DFT results

| crystal | space group | system | theory | remark | result |
|---|---|---|---|---|---|
| SrBr2·H2O(100) surface | Pnma, orthorhombic | Br termination above BrH | DFT (r2SCAN) | - | γ_surf 0.12 J/m^2 |
| CrNiP(001) surface | Pnma, orthorhombic | Cr termination above P | DFT (r2SCAN) | - | γ_surf 1.88 J/m^2 |
| Mg2GeSe4 | Pnma, orthorhombic | Se_i, growth conditions most conducive to defect formation | r²SCAN with HSE06 band edges | further charges may be stable | defect formation energy ΔH_D,q (q = +4, E_F = E_V) 1.26 eV; defect formation energy ΔH_D,q (q = +3, E_F = E_V) 0.78 eV; defect formation energy ΔH_D,q (q = +2, E_F = E_V) 0.48 eV; defect formation energy ΔH_D,q (q = +1, E_F = E_V) 0.96 eV; defect formation energy ΔH_D,q (q = 0, E_F = E_V) 1.53 eV; defect formation energy ΔH_D,q (q = -1, E_F = E_V) 3.91 eV |
| 3R-tantalum carbosulfide(0001) surface | - | S termination above Ta | r²SCAN+rVV10 | - | E_cleav 25.6 meV/Å²; azimuthally averaged tensile surface stress 0.1 N/m |
| β-trisilicon tetranitride | P6_3/m, hexagonal | P_Si–P_Si | DFT (r2SCAN) | P_Si–P_Si(-6) may not be converged; some electrons of P_Si–P_Si(-6) may be the host's own | metastable (-5/-6) transition level above the valence band 4.43 eV |
| BaZnGeSe4 | Ama2 | (010) surface, ending in Se over GeSe2 (out of ZnGeSe2), Zn (out of ZnGeSe2), Se and 2 Ba, from the bulk band edges | r²SCAN+rVV10 | - | electron affinity 5.68 eV |
| EuOBr | P4/nmm | - | r²SCAN+rVV10 | - | magnetic moment per atom 2.00 μB/atom |
| HfTiO4 | P2/c | Al on Ti's site | hybrid DFT (HSE06) | further charges may be stable | (+1/-1) transition level above the valence band 0.99 eV; (+1/-1) transition level below the conduction band 3.84 eV |
| barytocalcite Ba0.5Ca0.5CO3 | - | O_i, growth conditions most conducive to defect formation | r²SCAN with HSE06 band edges | further charges may be stable | defect formation energy ΔH_D,q (q = 0, E_F = E_V) 2.62 eV; defect formation energy ΔH_D,q (q = -1, E_F = E_V) 4.91 eV; defect formation energy ΔH_D,q (q = -2, E_F = E_V) 7.29 eV |
| MgTi3V5O16 | P1, triclinic | - | DFT (r2SCAN) | - | formation energy per atom -2.86 eV/atom |
| Be2SnGeP4 | I-4 | Al on Sn's site, in the growth that favours it most | r²SCAN with HSE06 band edges | - | ΔH_f (E_F = E_VBM + E_g/2) 0.04 eV |
| zircon-type hafnium orthosilicate | - | F_O | PBE0 | the host may rearrange around F_O(-1) | (+1/-1) transition level above the valence band 5.87 eV |
| perovskite LaPdO3(100) surface | - | 2 O termination above La | DFT (r2SCAN) | - | azimuthally averaged tensile surface stress 1.6 N/m |
| CdTe (cadmium(II) telluride) | - | F_Te | DD-RSH-CAM | - | (+1/-1) transition level above the valence band 1.57 eV; (+1/-1) transition level below the conduction band 0.40 eV |
| Cu2HgGeSe3S(110) surface | Cm, monoclinic | Se termination above Cu and S | DFT (r2SCAN) | - | work function 5.86 eV |
| scheelite-type strontium chromate(VI) | - | La_Sr | hybrid DFT (HSE06) | further charges may be stable | (+1/0) donor level above the valence band 2.92 eV; (+1/0) donor level below the conduction band 0.93 eV |
| Cu2CdGeTeS3 | Cm, monoclinic | V_Cd | r²SCAN with HSE06 band edges | - | (0/-2) transition level above the valence band 0.35 eV; (0/-2) transition level below the conduction band 0.86 eV |
| CrB-type yttrium monosilicide(010) surface | - | Y termination above Si | DFT (r2SCAN) | - | Δz of surface Y (positive away from the slab center) -0.09 Å |
| α-quartz silicon dioxide | - | B_Si–Na_i | hybrid DFT (HSE06) | the host may rearrange around B_Si–Na_i(-2); some electrons of B_Si–Na_i(-2) may be the host's own | net spin magnetic moment m_s at defect charge -2 0 μ_B |
| Cu2HfTe3 | C2/m, monoclinic | V_Cu, most favourable growth environment for this defect, position 4i, (x, y, z) = (0.29, 0, 0.58) | r²SCAN with HSE06 band edges | - | ΔH_f (E_F = E_VBM + E_g/2) -0.11 eV |
| ordered Hf0.5Zr0.5O2 | Pc, monoclinic | Si_Hf–W_Hf, chemically ordered alloy | PBE0 | - | (+3/+2) triple donor level above the valence band 1.01 eV; (+2/+1) double donor level above the valence band 3.65 eV; (+1/0) donor level above the valence band 4.24 eV; (0/-1) acceptor level above the valence band 4.81 eV |
| Zn0.25Mg0.75GeAs2 | I-42d | random alloy | DFT (r2SCAN) | - | mean nearest-neighbor Zn–As bond distance 2.49 Å; mean nearest-neighbor Mg–As bond distance 2.60 Å |
| V2Ru | I4/mmm | (001) surface, ending in Ru over V | DFT (r2SCAN) | - | work function 4.06 eV |
| Si (elemental silicon) | - | Zn_Si–Ni_i | hybrid DFT (HSE06) | shallow levels aren't counted | highest thermodynamically stable charge state 0 e; minimum stable defect charge q -1 e |